Computed values

Within scalar-relativistic MP2, a free pair of neutral xenon and lutetium atoms (lowest electronic state found, head-on collision, by centre-of-mass energy) (remark: not checked against measurements) is found to have a distance of closest approach at 1 eV of 2.660 Å, a distance of closest approach at 3 eV of 2.329 Å, a distance of closest approach at 10 eV of 1.954 Å, a distance of closest approach at 30 eV of 1.624 Å, a distance of closest approach at 100 eV of 1.283 Å and a distance of closest approach at 300 eV of 1.002 Å.